DFT results

A (301) slab of tetragonal KAg2SbS4 (I-42m, #121) was studied in DFT (r2SCAN), where its surface energy equals 0.2 J/m^2. A (211) slab of cubic perovskite barium metaplumbate was studied in r²SCAN+rVV10, where its surface energy equals 1.2 J/m^2. A (001) slab of orthorhombic La5Sb4Te (Immm, #71) was studied in DFT (r2SCAN), where its surface energy equals 0.7 J/m^2. Within DFT (r2SCAN), a (010) slab of orthorhombic Rb2Zn3S4 (Ibam, #72) is found to have a surface energy of 0.4 J/m^2. The (201) surface of MgZr8 (Cmcm) was studied in DFT (r2SCAN), where its surface energy equals 1.8 J/m^2. A (221) slab of monoclinic MgSnAsP (Cc, #9) was studied in DFT (r2SCAN), where its surface energy equals 0.8 J/m^2. Within r²SCAN+rVV10, a (331) slab of cubic ordered In0.25Al0.75Sb (P-43m, #215) (remark: may be polar) is found to have a surface energy of 0.8 J/m^2. A (100) slab of cubic ZrRh3B (Pm-3m, #221) was studied in r²SCAN+rVV10, where its surface energy equals 2.5 J/m^2. The (010) surface of gamma-Ca2SiO4 (Pnma) was studied in DFT (r2SCAN), where its surface energy equals 1.1 J/m^2. Within DFT (PBEsol), a (100) slab of lautite (CuAsS) is found to have a surface energy of 0.5 J/m^2. A (001) slab of monoclinic InGaTe (P2_1/m, #11) was studied in DFT (r2SCAN), where its surface energy equals 0.2 J/m^2. Within DFT (r2SCAN), a (10-13) slab of trigonal ThCu2P2 (P-3m1, #164) is found to have a surface energy of 0.8 J/m^2. A (001) slab of orthorhombic Ta4Mo3Ir (Pmmm, #47) was studied in DFT (r2SCAN), where its surface energy equals 2.8 J/m^2. A (100) slab of tetragonal Ba3Hf2Se7 (I4/mmm, #139) was studied in DFT (r2SCAN), where its surface energy equals 0.5 J/m^2. Within r²SCAN+rVV10, a (10-17) slab of alpha-lithium aluminate (R-3m, #166) is found to have a surface energy of 1.4 J/m^2. The (001) surface of chalcopyrite ZnGeP2 (I-42d) was studied in r²SCAN+rVV10, where its surface energy equals 1.1 J/m^2. Within r²SCAN+rVV10, a (20-23) slab of hexagonal LaScCu4 (P6/mmm, #191) is found to have a surface energy of 1.5 J/m^2. Within r²SCAN+rVV10, a (211) slab of cubic AlSb (aluminum antimonide) (F-43m, #216) (remark: may be polar) is found to have a surface energy of 1.0 J/m^2. A (112) slab of orthorhombic Ag2GeTe2Se (Imm2, #44) was studied in r²SCAN+rVV10, where its surface energy equals 0.3 J/m^2. A (001) slab of orthorhombic Ba5(BO3)3(CN) (C222_1, #20) was studied in DFT (r2SCAN), where its surface energy equals 0.7 J/m^2. The (130) surface of LaPdCd2 (Cmcm) was studied in DFT (r2SCAN), where its surface energy equals 1.0 J/m^2. A (103) slab of tetragonal EuGdCuO4 (I4mm, #107) was studied in r²SCAN+U+rVV10 (remark: may be polar), where its surface energy equals 1.4 J/m^2. Within DFT (r2SCAN), a (210) slab of cubic ordered W0.25Mo0.75 (Fm-3m, #225) is found to have a surface energy of 3.5 J/m^2. A (10-10) slab of wurtzite mercury telluride was studied in r²SCAN+rVV10, where its surface energy equals 0.2 J/m^2.